Calculated properties

formula	symmetry	case	functional	remark	calculated band gap [eV]
Ti2SnN	R3m	(11-20) face, 9.2 Å thick layer	HSE06	-	0.0
vanadium disulfide (VS2)	Cmcm	-	HSE06+D3(BJ)	doubtful	0.5
Ca4AuAgN2	Amm2	-	HISS	doubtful: the gap is so narrow that the bands may be crossed or inverted	0.1
TaNb2C2	R-3m	(11-20) face, 9.4 Å thick layer	HSE06	-	0.0